Calculations on a neutral Ge vacancy (next to 2 Se and 1 Te) in ordered GeS0.25Se0.5Te0.25 (Pm) (periodic cell with 32 atoms) with rVV10 yield an average outward movement of the atoms coordinating the defect site of -0.077 Å and a maximum atomic displacement in the host lattice of 0.499 Å.
Calculations on a two-dimensional structure of ordered InSe0.75S0.25 (Pm) (1-layer) with r²SCAN+D3(BJ) yield an average nearest-neighbor distance of 2.600 Å, a distance between the outermost atomic planes of 5.378 Å, a lattice parameter a of 3.978 Å and a unit-cell edge length b of 6.885 Å.
Calculations on the (100) surface of Cu4 Ni1 (C2/m) (7.1 Å thick film) with DFT (LDA) yield an E_vac − E_F of 5.0 eV.
Calculations on the (11-20) surface of rhombohedral perovskite LaCuO3 (11.0 Å thick film) with DFT (LDA) (remark: doubtful: the cells may differ in a second way, such as a distortion that only some of them made, so their differences needn't come from the stated change) yield an E_vac − E_F of 6.3 eV.